Simulation summary

Ti<sub>4</sub>C<sub>3</sub>N (space group No. 221), neutral interstitial O atom, simulation box of 32 atoms
functional: DFT-PBE
DOS within ~0.4 eV of E<sub>F</sub>: 0.247 states/eV per atom

rock-salt TiN (space group Fm-3m), neutral H interstitial, 32-atom cell
functional: WC
DOS within ~0.4 eV of E<sub>F</sub>: 0.392 states/eV per atom

FePtNi (space group P1)
functional: DFT-PBE
DOS within ~0.4 eV of E<sub>F</sub>: 0.978 states/eV per atom
spin polarization near E<sub>F</sub>: -50.74 %
maximum spin magnetic moment on a single atom: 2.928 μ_B

Ag (space group Fm-3m)
functional: DFT-PBE
remark: doubtful: the k-mesh, or the interpolation on it, may be too coarse
DOS within ~0.4 eV of E<sub>F</sub>: 0.316 states/eV per atom